CdNa$_2$S$_4$Sn (I$\bar{4}$, no. 82) by r2SCAN+rVV10 → average LO phonon energy 33 meV, zero-frequency permittivity ε(0) used in polaron modelling 7.6
Zn2SiO4-III (Pnma) by r²SCAN → average LO phonon energy 66 meV, ε$_∞$ (polaron model input) 3.00, zero-frequency permittivity ε(0) used in polaron modelling 6.5